* product complex of the gas-phase ligand exchange Mo(CH2CHCH2)Cp(CO)2 + SiH2I2 → MoCpI(CO)2 + SiH2ICH2CHCH2, singlet state: PBE0-D3(BJ)//ωB97X-D3(BJ) (remark: not checked against measurements) relative enthalpy at 298 K (vs. separated reactants) -22.1 kJ mol⁻¹
* rutile GeO2 (P42/mnm) with a 2.08% F fraction on the O sublattice (1.5×10²¹ cm⁻³), neutral dopants arranged periodically, fixed undoped r2SCAN cell, without spin-orbit interaction: r2SCAN (remark: not checked against measurements) number of conduction-band electrons per donor 1
* tetragonal IrO2 (iridium dioxide) [P4_2/mnm], vacancy-mediated migration of K, on the Ir sublattice, in a pair with one Ir vacancy: r2SCAN (remark: a structure wasn't relaxed in its final electronic state) Bader charge of K in the lowest-energy configuration 0.83 e, K magnetic moment in the lowest-energy configuration 0.02 Bohr magnetons, ground-state relaxation volume 6.2 Å³, d_min(K-O) in the lowest-energy configuration 2.24 Å
* substitutional germanium on an tungsten site in a-W4N, average over sites: r2SCAN (remark: a learned potential made the glass) Ge Bader charge -0.50 e, V_Bader(Ge) 15.9 Å³, magnetic moment on Ge 0 Bohr magnetons, nearest-neighbour distance from Ge 2.53 Å
* N on Si's site near the interface of SiO2 on Si0.75Ge0.25(001) strained to Si, 2.4 Å from interface 1 on the Si0.75Ge0.25 side: HSE06 (remark: one site in one model; shallow levels aren't counted; includes a wider rearrangement of the stack) equilibrium charge state with EF = E_VBM of Si0.75Ge0.25 0.00 e, favored charge state under n-type-limit conditions, EF = EC of Si0.75Ge0.25 -1 e
* clean (10-10) surface of GaN, Si atom (in H7NSi3; bonded to 2 H and N, and to N of the surface; one of 2 alike) of reacted trisilylamine (split into H7NSi3 (on N) and 2 × H (on Ga)), surface coverage 1.01 nm⁻²: PBEsol ΔSCF on r2SCAN+rVV10 geometries (remark: not checked against measurements; other products may be lower) shift in Si 2p3/2 binding energy from that of Si bonded to 3 H and N in SiH3(NSi2H6) vapor -0.64 eV
* dissociation of adsorbed SiHCl3 into adsorbed SiCl3 and H on PF3-precovered Co/Si-terminated CoSi(100) (4.3 PF3/nm²), surface cell area 1.17 nm²: rev-vdW-DF2 (remark: this method missed its lab check on clean surfaces' barriers) transition-state energy relative to the gas-phase reactant -0.48 eV
* bixbyite In2O3 [Ia-3], Ir on In's site, charge +1, spin 1/2, on the In site with 6 O at a mean 2.18 Å, about Ci symmetry, nucleus: In with 6 O at 2.13 to 2.24 Å, 3.35 Å from the atom with the most spin, mean of 2 alike: PBEsol on HSE06 geometries ¹¹⁵In nuclear quadrupole coupling constant 132 MHz, Voronoi atomic spin population ρ -0.001 electrons
* monoclinic zirconium oxide [P2_1/c], N–Cl complex (N_{O}–Cl_{O}), charge +1, spin 1/2, on the O site with 3 Zr at a mean 2.09 Å and the O site with 3 Zr at a mean 2.09 Å, about C1 symmetry, nucleus: Zr with 6 O at 2.06 to 2.30 Å and 1 N at 2.16 Å, 2.16 Å from the atom with the most spin: r2SCAN on HSE06 geometries (remark: this charge is never the stable one; the isotropic part is numerically unsure by about 3 MHz; the isotropic part lacks core polarization; in a test radical the isotropic part was over 25% off the all-electron value) isotropic ⁹¹Zr HFCC 13.0 MHz
* NbAl3 [I4/mmm], D022 structure, under a constant hydrostatic tension of 2 GPa, in tension along [001], other stresses relaxed, stress and strain counted from the hydrostatic state: r2SCAN (remark: past the first instability in r2SCAN) Nb-Al bond length (most elongated bond of this type) under a tensile strain of 17.5% 3.168 Å, Nb-Al bond length (most elongated bond of this type) under a tensile strain of 20% 3.210 Å, Nb-Al bond length (most elongated bond of this type) under a tensile strain of 22.5% 3.252 Å, Nb-Al bond length (most elongated bond of this type) under a tensile strain of 25% 3.295 Å, Nb-Al bond length (most elongated bond of this type) under a tensile strain of 27.5% 3.338 Å, Nb-Al bond length (most elongated bond of this type) under a tensile strain of 30% 3.382 Å
* monoclinic hafnium dioxide, In–F complex (In_{Hf}–F_{O}), charge +1, spin 1/2, on the O site with 3 Hf at a mean 2.08 Å, about C1 symmetry, nucleus: Hf with 7 O at 2.04 to 2.20 Å, 2.14 Å from the atom with the most spin: HSE06 (remark: the isotropic part lacks core polarization) A_iso(¹⁷⁷Hf) -18.6 MHz, ¹⁷⁷Hf anisotropic hyperfine parameter b (A∥ = a + 2b) -0.75 MHz
* Cl on N's site beside a vacancy of N in free-standing monolayer h-BN: rev-vdW-DF2 (remark: the conduction band edge is a weakly bound state; such values missed their lab check) (2+/1+) charge transition level below the CBM 6.44 eV, (1+/0) charge transition level below the CBM 3.72 eV, (0/1-) charge transition level below the CBM 1.56 eV
* Rh(CH2CHCH2)* + O* -> Rh* + CH2CH(CH2)O* on rhodium(100): harmonic transition-state theory on rev-vdW-DF2 (remark: this method missed its lab check on barriers; the saddle is only one stage's, and another may be higher; DFT didn't follow the whole path) log10(kf/s⁻¹) at 200 °C, per site at unit coverages -6.5, log10(kf/s⁻¹) at 300 °C, per site at unit coverages -3.4, log10(kf/s⁻¹) at 400 °C, per site at unit coverages -1.3, log10(k_rev/s⁻¹) at 300 °C, per site at unit coverages 3.1
* shorted capacitor of polar (Pca21) Hf0.5Zr0.5O2 (001) on Ti-ended TiN(111) and under Ta-ended TaN(111), 8 cation planes thick, ordered alloy, rock-salt TiN and rock-salt TaN strained to fit the film, abrupt single-domain model, polarization counted from cubic fluorite, polarized away from the top interface: RPBE on r2SCAN+rVV10 geometries (remark: the same calculation in HSE06 missed its lab check; an electrode reconstructed; the film became distorted at an interface) Φn (P pointing away from the interface) 0.87 eV, electron barrier Φe at the interface with positive bound polarization charge 0.29 eV, Schottky barrier for holes ΦBp (P away from the contact) 3.25 eV, Schottky barrier for holes ΦBp (P toward the contact) 3.83 eV
* ordered Hf0.5Zr0.5O2 [Pc], vacancy–vacancy complex (V_{O}–V_{O}), first O site with 2 Hf and 1 Zr neighbours (average 2.11 Å), second O site with 2 Hf and 2 Zr neighbours (average 2.19 Å), total moment 1 μB in the -1 charge state and 0 μB in the -2 state, -1 state in a metastable structure: HISS (remark: one charge is never the lowest (negative U); the host also self-traps holes; such values missed their lab check) vertical transition energy for radiative hole capture, initial charge state -2 4.83 eV, vertical excitation energy from the VBM to the defect level, initial charge state -1 6.41 eV
* SiH2CH3 adsorbed on the Si-terminated NbSi2(10-12) surface pre-covered by 6.5 Br nm⁻², surface cell area 1.53 nm²: optB88-vdW//rev-vdW-DF2 (remark: the same calculation in rev-vdW-DF2 missed its lab check on clean surfaces; the surface itself rearranges) formation energy (gas-phase references: CH4, SiH4, H2) 0.10 eV, change in adsorption energy relative to the clean surface (positive = weaker binding) 0.74 eV
* zinc-blende CdTe [F-43m], F on Te's site next to a vacancy of Cd, charge +1, Cs symmetry, local vibrational mode: the highest of 2 found about its light atoms, an asymmetric Cd-F-Cd stretch: PBEsol at r2SCAN's lattice (remark: the structure may be metastable in r2SCAN) ω_harm (64-site cell, 1 k-point) 343 1/cm
* monoclinic ordered Ga0.125Al0.875N [Cm], Ce substitutional on Ga, chemically ordered alloy: r2SCAN with HSE06 band edges (remark: less sure for a partly filled d or f shell; the host's gap may be too narrow; not checked against measurements) (1+/0) charge transition level above the VBM 2.92 eV, (1+/0) charge transition level below the CBM 2.31 eV
* otherwise H-passivated Si(001)-2×1 surface, reaction SiHCl3(g) → SiHCl2* + Cl* (dissociative adsorption; SiHCl2 goes to the P atom and Cl to the Si atom) at the two atoms of one dimer (bare Si and bare P), 2.36 nm² surface cell: transition-state theory on rev-vdW-DF2//r2SCAN+rVV10 (remark: r2SCAN+rVV10 missed its lab check on barriers) log10 of the rate constant in s⁻¹ from the adsorbed state at 800 °C 9.0, log10 of the rate constant in s⁻¹ from the adsorbed state at 1000 °C 9.4
* amorphous In-Ga-Zn oxide (In:Ga:Zn = 1:4:1), O atom (bonded to 1 In and 2 Ga; 3.03 Å from the defect) at an O vacancy (charge +2; the missing O was bonded to 3 Ga; nearest metals Ga at 1.6 Å, Ga at 2.3 Å, Ga at 3.0 Å, Ga at 3.2 Å and Ga at 3.3 Å): LAK on r2SCAN geometries (remark: such values missed their lab check; a learned potential made the glass; includes a lasting rearrangement of the glass) ¹⁷O C_Q 4.24 MHz
* sapphire (aluminium oxide), vacancy–Y complex (V_{O}–Y_{Al}), charge 0, atom: O with 3 Al at 1.83 to 1.93 Å and 1 Y at 2.44 Å, 2.4 Å from the defect: r2SCAN (remark: the vacancy's electrons may be shared out unevenly) net Bader charge on O in the ground state -1.64 e, Bader charge difference Δq of O (defective minus pristine crystal) 0.03 e
* COOH* on p-cymene-precovered Ru(0001) (0.6 cymene/nm²), 1.59 nm² cell, cymene: p-cymene: r2SCAN+rVV10//rev-vdW-DF2 (remark: the same calculation in rev-vdW-DF2 missed its lab check on clean surfaces) formation energy (gas-phase references: H2O, CH4, H2) 0.98 eV
* antipolar Pbca-HfO2 with 6.25% of the host cations replaced by lanthanum and 6.25% by vanadium, unstressed, disorder represented by a single Hf28La2V2O64 quasirandom cell: LDA (remark: not checked against measurements) energy difference from the polar Pca2_1 phase, E − E(Pca2_1) -5.9 meV per formula unit
* amorphous indium-gallium oxide (3:1 In:Ga), O atom (bonded to 4 In; 3.24 Å from the defect) at interstitial H (charge -1; as H on metal; nearest metals In at 1.8 Å, In at 2.0 Å, Ga at 2.9 Å, In at 3.1 Å and In at 3.3 Å): r2SCAN (remark: such values missed their lab check; a learned potential made the glass; usually not the lowest form at this charge) ¹⁷O C_Q -0.91 MHz, electric-field-gradient (EFG) asymmetry η 0.76
* cubic AlOs [Pm-3m], vacancy-mediated migration of Mn, on the Al sublattice, in a pair with one Al vacancy: RPBE on r2SCAN geometries (remark: not checked against measurements; activation energies built on it missed their lab check) Em (3D) 4.54 eV, E_saddle,max (solute hops) − E_min (solute–vacancy pair) 4.54 eV
* unsupported orthorhombic TiO2(001) film (α-PbO2 type, Pbcn, 6 cation layers), Miller indices referred to a 4.5 × 5.5 × 4.9 Å cell, 2×1 surface cell, 3 H2O adsorbed per 50 Å² cell on each surface: r2SCAN+rVV10 (remark: not checked against measurements) mean bond length in cation plane 1 from each surface, averaged over both sides 1.925 Å, mean bond length in cation plane 2 from each surface, averaged over both sides 1.938 Å, mean bond length in cation plane 3 from each surface, averaged over both sides 1.940 Å
* Al(CH3CH(CH2)CH3)3(ads) → Al(CH3CH(CH2)CH3)2(ads) + CH3CH(CH2)CH3(ads) on NiAl(110) (Al/Ni termination) precovered with 1.8 CH2CHCH2 per nm², surface cell area 1.64 nm²: harmonic transition-state theory on r2SCAN+rVV10//rev-vdW-DF2 (remark: the same calculation in rev-vdW-DF2 missed its lab check on clean surfaces' barriers; the barrier may be too high, as the path starts above the reactants' lowest state; the saddle has no imaginary mode on a rigid slab; the layer rearranges into a higher form than its reference, and a lower one may exist; any barrier to entering the layer is left out; may be too fast, as any rise to the separated fragments isn't counted) log10(reaction probability per collision from the gas) at 300 °C, site blocking by the layer ignored 0.0
* amorphous indium-zinc oxide (5:1 In:Zn), In atom (bonded to 5 O and 1 H; to 5 O without the defect; 1.98 Å from the defect) at interstitial H (charge -1; as H on metal; nearest metals Zn at 1.7 Å, In at 2.0 Å, Zn at 2.5 Å, Zn at 3.2 Å and In at 3.3 Å): r2SCAN (remark: such values missed their lab check, which had only other elements; a learned potential made the glass; usually not the lowest form at this charge) ¹¹⁵In quadrupolar coupling constant C_Q -130 MHz, electric-field-gradient (EFG) asymmetry η 0.23
* isolated Zr adatom on Re(0001) at an A step (square microfacet): RPBE (remark: the same calculation in r2SCAN+rVV10 missed its lab check on metal adatoms) adsorption energy of the adatom attached to the step from the lower terrace, free-atom reference (negative = bound) -6.883 eV
* nitrogen-containing SiO2 on the ±(0001) surfaces of 4H-SiC, C atom (bonded to 4 Si at 1.88 to 1.98 Å; 2.3 Å from the defect's centre; 1.2 Å into the 4H-SiC from the interface at the Si face (0001) of 4H-SiC) at interstitial H (charge -1; 2.5 Å into the 4H-SiC from the interface at the Si face (0001) of 4H-SiC) in a stack: PBEsol ΔSCF on HSE06 geometries (remark: atoms' shifts narrowly missed their lab check; one small model of the interface) C 1s core-level shift (CLS) referenced to the average binding energy inside the 4H-SiC with the defect absent -0.32 eV, initial-state part of ΔEB(C 1s) w.r.t. the mean EB of interior sites in 4H-SiC with the defect absent -0.27 eV, final-state contribution to the C 1s core-level shift relative to the mean line inside defect-free 4H-SiC -0.05 eV
* amorphous In-Ga-Zn oxide (In:Ga:Zn = 3:2:1), O atom (bonded to 2 In, 1 Ga and 1 Zn; 2.72 Å from the defect) at an O vacancy (charge 0; the missing O was bonded to 3 In and 1 Zn; nearest metals In at 1.9 Å, Zn at 1.9 Å, In at 2.1 Å, In at 3.2 Å and Zn at 3.5 Å): LAK on r2SCAN geometries (remark: such values missed their lab check; a learned potential made the glass; it may ionize in a larger cell) ¹⁷O C_Q 3.54 MHz
* ZnInGaO4 [R3m], Ba on In's site: r2SCAN shortest Ba–O bond length, q = +1 2.47 Å, magnitude of the Ba displacement from its lattice site for defect charge +1 0.51 Å